First-principles data

* C30H20Cd3N14S12 (space group P-1): r2SCAN+rVV10 shifted to the HSE06 gap refractive index extrapolated to infinite wavelength 1.92, electronic dielectric constant 3.68, RI at 589 nm 1.99, long-wavelength birefringence 0.252, birefringence Δn at 589 nm 0.278, Abbe number 16
* Fe3V2Ge2 (space group R3m): r²SCAN valence-band separation Ev1 − Ev2 0.00 eV
* PdRhNiZr (space group Pmmm): r²SCAN Pd 4d orbital occupancy per atom 9.2, occupied Pd 4d band center relative to the Fermi level -3.60 eV
* Sc8AsSe4S3 (space group R-3m): r²SCAN unscreened plasma frequency 3.63 eV, Fermi velocity vF (rms) 4.47 ×10⁵ m/s, product of resistivity and mean free path 18.0 ×10⁻¹⁶ Ω m², smallest intraband plasma frequency 2.86 eV, ωp,max 3.96 eV, resistivity–mean free path product along the best axis 15.4 ×10⁻¹⁶ Ω m²